hydroxylated α-cristobalite SiO2(101) with 4.9 single silanols per nm², reaction In-O-H* + HfCl4 → In-O-HfCl3* + HCl (next cycle's ligand exchange; following O-H* + InMe3 → O-InMe2* + CH4 and then O-InMe2* + H2O → O-InMe(OH)* + CH4 and then O-InMe(OH)* + H2O → O-In(OH)2* + CH4; the grafted In is bonded to one O and one OH of the surface), cell cross-section 1.63 nm² parallel to the surface | r2SCAN+rVV10 | QTAIM (Bader) charge of the reacting O atom at the transition state: -1.25 e | QTAIM (Bader) charge of the reacting H atom at the transition state: 0.36 e | QTAIM (Bader) charge of the reacting Hf atom at the transition state: 2.55 e | QTAIM (Bader) charge of the reacting Cl atom at the transition state: -0.33 e
a-HfO2 with a surface OH coverage of 6.7 per nm², reaction O-[C5H13O2Si]* + HfCp(NMe2)3 → O-Hf(C5H5)(NMe2)2* + [C5H13O2Si]NMe2* (HfCp(NMe2)3 = (cyclopentadienyl)tris(dimethylamido)hafnium) at a full inhibitor layer of trimethoxy(propyl)silane (bound by Si(nPr)(OMe)3 + H* → SiC5H13O2* + CH4O; 2.5 per nm²), less one molecule per cell,, cell footprint 1.19 nm² | r2SCAN+rVV10 (remark: an unconfirmed saddle; one patch of a glass that a learned potential made) | partial charge of the reacting O atom at the transition state from Bader analysis: -1.41 e | partial charge of the reacting Si atom at the transition state from Bader analysis: 3.14 e | partial charge of the reacting Hf atom at the transition state from Bader analysis: 2.41 e | partial charge of the reacting N atom at the transition state from Bader analysis: -1.51 e
β-Si3N4(0001) surface terminated with 6.0 OH nm⁻² and 6.0 NH nm⁻², reaction Ru(tmm)(CO)3 → Ru(tmm)(CO)2* + CO (Ru(tmm)(CO)3 = tricarbonyl(trimethylenemethane)ruthenium), cell footprint 1.50 nm² | r2SCAN+rVV10 (remark: the slab has a lower form) | partial charge of the reacting O atom at the transition state from Bader analysis: -1.48 e | partial charge of the reacting Ru atom at the transition state from Bader analysis: 0.89 e | partial charge of the reacting C atom at the transition state from Bader analysis: 1.10 e
Cu2O(100) with bridging OH at an areal density of 5.6/nm², standing in for copper's native oxide, reaction C2H5O* + H2 → EtOH + H* at a full inhibitor layer of ethanol (bound by EtOH + OH* → C2H5O* + H2O; 5.6 per nm²), cell footprint 1.43 nm² | r2SCAN+rVV10 | partial charge of the reacting O atom at the transition state from Bader analysis: -1.16 e
fluorinated rutile SnO2(110), with 4.7 terminal F and 4.7 bridging F per nm², etch step *SnF + HF(g) → *SnF-F + H (on 1 O) (HF splitting its H-F bond), computational cell spanning 1.29 nm² in the surface plane | r2SCAN+rVV10 (remark: sensitive to the slab's thickness; charges from the smooth valence density) | net atomic charge of the reacting O in the TS from Bader analysis: -1.29 e | net atomic charge of the reacting Sn in the TS from Bader analysis: 2.61 e | net atomic charge of the reacting F in the TS from Bader analysis: -0.70 e | net atomic charge of the reacting H in the TS from Bader analysis: 0.69 e
bare amorphous Al2O3 surface, reaction Hf(NMe2)4 → Hf(NMe2)3* + NMe2* (Hf(NMe2)4 = tetrakis(dimethylamido)hafnium) at a full inhibitor layer of (dimethylamino)trimethylsilane (bound by SiMe3(NMe2) → SiC4H12N* + CH3*; 0.9 per nm²), cell footprint 1.11 nm² | r2SCAN+rVV10 (remark: an unconfirmed saddle; one patch of a glass that a learned potential made) | partial charge of the reacting O atom at the transition state from Bader analysis: -1.63 e | partial charge of the reacting Al atom at the transition state from Bader analysis: 2.56 e | partial charge of the reacting Hf atom at the transition state from Bader analysis: 2.48 e | partial charge of the reacting N atom at the transition state from Bader analysis: -1.45 e
a-TiO2 with a surface OH coverage of 4.1 per nm², reaction O-[C3H9Si]* + Ru(EtCp)2 → O-Ru(EtCp)* + [C3H9Si]EtCp (Ru(EtCp)2 = bis(ethylcyclopentadienyl)ruthenium) at a full inhibitor layer of (dimethylamino)trimethylsilane (bound by SiMe3(NMe2) + H* → SiC3H9* + C2H7N; 3.4 per nm²), less one molecule per cell,, cell footprint 1.46 nm² | r2SCAN+rVV10 (remark: one patch of a glass that a learned potential made) | partial charge of the reacting O atom at the transition state from Bader analysis: -1.26 e | partial charge of the reacting Si atom at the transition state from Bader analysis: 2.92 e | partial charge of the reacting Ru atom at the transition state from Bader analysis: 0.79 e | partial charge of the reacting C atom at the transition state from Bader analysis: -0.44 e
clean (110) facet of Mo, reaction MoO2(acac)2 → MoO(acac)2* + O* (MoO2(acac)2 = bis(acetylacetonato)dioxomolybdenum) at a full inhibitor layer of butanethiol (bound by BuSH → C4H9S* + ½ H2; 5.9 per nm²), less one molecule per cell,, cell footprint 1.54 nm² | r2SCAN+rVV10 (remark: the inhibitors move aside, over an unknown barrier) | partial charge of the reacting O atom at the transition state from Bader analysis: -1.12 e